Formula  Symmetry  Theory  Result
Zr4Co4Si7  I4/mmm  r²SCAN  bulk elastic modulus 188 GPa
tetragonal Ag5 Mg1 Sc4  P4/mmm, tetragonal  r²SCAN  V_zz(Mg) -0.40 ×10²¹ V/m²; magnesium electric field gradient (EFG) asymmetry parameter 0.00; magnitude of the Mg quadrupole coupling constant 1.91 MHz; Mg NQR frequency ν_NQR (highest line) 0.574 MHz
Mn3Pd4Al  I4/mmm  r²SCAN  average atomic basin volume of manganese from Bader analysis 11.5 Å^3; average atomic basin volume of palladium from Bader analysis 18.9 Å^3; average atomic basin volume of aluminum from Bader analysis 7.4 Å^3
tetragonal Fe1 O8 Sn1 Sr4  P4/mmm, tetragonal  r²SCAN+U  real relative permittivity (n² − k²) at 633 nm 4.5; dielectric loss factor ε″ at 633 nm wavelength 0.86
orthorhombic Bi1 Br1 O2 Sr1  Cmcm, orthorhombic  HSE06  calculated E_g 4.25 eV
C25H31O2Rh  P1  r²SCAN+rVV10  V/N 8.4 Å³/atom
monoclinic Cr1 Fe2 K2 Se4  C2/m, monoclinic  HSE06  calculated direct band gap 1.53 eV
CH3CeO7S  P43  r²SCAN+U  spin splitting between the valence band edges 2.12 eV; fully spin-polarised energy range at the bottom of the conduction band 0.74 eV
tetragonal Cu2 Ga1 In1 S4  I-4, tetragonal  r²SCAN  V_zz(In) -1.43 ×10²¹ V/m²; indium electric field gradient (EFG) asymmetry parameter 0.00; magnitude of the In quadrupole coupling constant 26.7 MHz; In NQR frequency ν_NQR (highest line) 4.46 MHz; V_zz(Ga) 0.35 ×10²¹ V/m²; gallium electric field gradient (EFG) asymmetry parameter 0.00
rhombohedral Al6 Au12 La1  R-3m, rhombohedral  r²SCAN  Im ε_inter at ħω = 3 eV 8.0; Im ε_inter at ħω = 5 eV 4.6
orthorhombic Al2 Ga1 Hf3 Ni1 Pt2  Amm2, orthorhombic  r²SCAN  G-modulus 85.5 GPa; modulus of elasticity 220 GPa; Poisson ratio 0.29; theoretical density 12.2 g cm⁻³; bulk modulus −V(∂P/∂V) 171 GPa; A_U 0.44
Ti2Ru3Sn  P4/mmm  HSE06  calculated E_g 0.00 eV
monoclinic Au1 Ga1 Mg3  C2/m, monoclinic  r²SCAN  V_zz(Ga) -3.78 ×10²¹ V/m²; gallium electric field gradient (EFG) asymmetry parameter 0.69; magnitude of the Ga quadrupole coupling constant 15.6 MHz; Ga NQR frequency ν_NQR (highest line) 8.43 MHz
orthorhombic Fe1 La5 Zn2  Pbam, orthorhombic  r²SCAN  V/N 28.6 Å³/atom
tetragonal Ca2 Cu1 N1 Se1  P4/mmm, tetragonal  r²SCAN  average Ca Bader charge 1.46 e; average Cu Bader charge 0.26 e; average N Bader charge -1.72 e; average Se Bader charge -1.47 e
Cd4ZnO5  R3m  r²SCAN  valence-band hole effective mass within the ab plane 1.7 mₑ; hole effective mass along the c axis 11 mₑ